Simulation summary

| Formula | System | Method | Remark | Result |
|---|---|---|---|---|
| indium zinc oxide (amorphous, 2 In per 1 Zn) | metal with a share of the trapped electrons at interstitial H (charge -1; with two electrons trapped on metals) | HSE06 ΔSCF on r2SCAN geometries | not checked against measurements; a learned potential made the glass; most sites may ionize in a larger cell; some sites aren't minima in HSE06; some sites include a lasting rearrangement of the glass; most sites are probably less stable than at charge +1 | 1σ scatter in ΔEB(Zn 2p) over 6 sites where the atom is Zn 0.29 eV |
| amorphous Ga-Zn oxide (Ga:Zn = 1:1) | nearest metal to an H on metal at an O vacancy holding one H (charge +1) | LAK ΔSCF on r2SCAN geometries | not checked against measurements; a learned potential made the glass; some sites include a lasting rearrangement of the glass | 1σ scatter in ΔEB(Zn 2p) over 10 sites where the atom is Zn 0.26 eV |
| amorphous InGaZnO_x (In/Ga/Zn molar ratio 3/1/1) | metal atom (of those within 4 Å) whose 1s level changes most at an O vacancy (charge +2) | r2SCAN ΔSCF | not checked against measurements; a learned potential made the glass; some sites include a lasting rearrangement of the glass | 1σ scatter in ΔEB(Zn 2p) over 8 sites where the atom is Zn 0.27 eV |
| amorphous In-Ga-Zn oxide (In:Ga:Zn = 5:1:6) | metal atom (of those within 4 Å) whose 1s level changes most at interstitial H (charge +1) | HSE06 ΔSCF on r2SCAN geometries | not checked against measurements; a learned potential made the glass; some sites aren't minima in HSE06; some sites include a lasting rearrangement of the glass | 1σ scatter in ΔEB(Zn 2p) over 17 sites where the atom is Zn 0.33 eV |
| amorphous In-Ga-Zn oxide (In:Ga:Zn = 1:1:4) | metal with a share of the trapped electrons at interstitial H (charge -1; with two electrons trapped on metals) | r2SCAN ΔSCF | not checked against measurements; a learned potential made the glass; most sites may ionize in a larger cell; most sites include a lasting rearrangement of the glass; most sites are probably less stable than at charge +1 | 1σ scatter in ΔEB(Zn 2p) over 15 sites where the atom is Zn 0.24 eV |
| low-density amorphous InGaZnO₄ (5.24 g/cm³) | metal atom (of those within 4 Å) whose 1s level changes most at interstitial H (charge +1) | HSE06 ΔSCF on r2SCAN geometries | not checked against measurements; a learned potential made the glass; some sites include a lasting rearrangement of the glass | 1σ scatter in ΔEB(Zn 2p) over 16 sites where the atom is Zn 0.33 eV |
| amorphous InGaZnO_x (In/Ga/Zn molar ratio 5/1/3) | metal atom (of those within 4 Å) whose 1s level changes most at an O vacancy (charge +2) | LAK ΔSCF on r2SCAN geometries | not checked against measurements; a learned potential made the glass; most sites include a lasting rearrangement of the glass | 1σ scatter in ΔEB(Zn 2p) over 13 sites where the atom is Zn 0.54 eV |